DFT results

When intermetallic MoCoNi2(001) (Cmcm, #63) (thickness t = 8.3 Å) is calculated with PBEsol, the theoretical E_gap is 0.00 eV.
We ran HSE06 on the (110) surface of MgMnRhPt (F-43m) (4.3 Å film) and found that its theoretical E_gap is 0.00 eV.
We ran r2SCAN+SOC on the (010) surface of scandium platinum aluminum germanide (Sc2Pt4AlGe) (Amm2, #38) (thickness t = 5.3 Å) and found that its theoretical E_gap is 0.00 eV.
When the (311) surface of L12 TaIr3 (Pm-3m) (7.0 Å film) is calculated with PBEsol, the theoretical E_gap is 0.00 eV.
When Sn2Si7C(11-20) (R3m, #160) (thickness t = 3.8 Å) is calculated with HSE06, the theoretical E_gap is 0.21 eV.
When intermetallic Co2Pt3(110) (I4/mmm, #139) (thickness t = 5.7 Å) is calculated with PBEsol+DMFT, the theoretical E_gap is 0.00 eV.
We ran HSE06 on a (10-11) film of Al (about 11 Å thick, with In for the outermost Al) and found that its theoretical E_gap is 0.00 eV.
We ran HSE06+D3 on a sheet of Y2CBr2 (R-3m) (3 layers) and found that its theoretical E_gap is 1.63 eV.
When the (001) surface of calcium zinc germanide (CaZn3Ge2) (C2/m, #12) (thickness t = 13.5 Å) is calculated with HSE06, the theoretical E_gap is 0.00 eV.
We ran PBEsol on the (10-10) surface of calcium copper arsenide (CaCuAs) (P-62m, #189) (thickness t = 5.8 Å) and found that its theoretical E_gap is 0.00 eV.
When SrCaIn2Al2Te5Se3 (P1) is calculated with M06-SX, the theoretical E_gap is 1.94 eV.
We ran PBEsol on intermetallic Co4Ru3Ni (P-4m2, #115) and found that its theoretical E_gap is 0.00 eV.